DFT results

Task: estimate the r²SCAN result for HoVO4 (I41/a).
Answer: average partial charge on holmium by Bader partitioning 2.29 e, average partial charge on vanadium by Bader partitioning 2.31 e and average partial charge on oxygen by Bader partitioning -1.15 e

Task: estimate the r2SCAN+rVV10 result for RhV2S6 (C2/m).
Answer: enthalpy of formation -0.8 eV atom⁻¹

Q: What does r²SCAN give for Ca2Pt4CuSi3 (P-4m2)?
A: The D(E_F) is 0.52 per eV per atom.

Task: estimate the r2SCAN+rVV10 result for Cs2AgAmI6 (Fm-3m).
Answer: total DOS at the Fermi energy calculated with SOC 0.33 per eV per atom

Q: What does r²SCAN give for Cu2SeF (C2/m)?
A: The dip position in the reflection spectrum is 420 nm and the minimum reflectance of the dip is 12 %.

Task: estimate the r2SCAN+rVV10 result for TiTe4 (P4/mcc).
Answer: elastic tensor component C11 86.0 GPa, elastic tensor component C12 22.2 GPa, elastic tensor component C13 9.3 GPa, elastic tensor component C33 61.2 GPa, elastic tensor component C44 14.6 GPa and elastic tensor component C66 33.1 GPa

Task: estimate the r²SCAN result for Zr5Pt (P4/mmm).
Answer: ε_2 at 0.5 eV excluding the intraband (Drude) term 82, ε_2 at 0.75 eV excluding the intraband (Drude) term 62, ε_2 at 1 eV excluding the intraband (Drude) term 41, ε_2 at 1.25 eV excluding the intraband (Drude) term 35, ε_2 at 1.5 eV excluding the intraband (Drude) term 27 and ε_2 at 2 eV excluding the intraband (Drude) term 21

Task: estimate the r²SCAN result for CrPSe (P213).
Answer: enthalpy of formation -0.6 eV atom⁻¹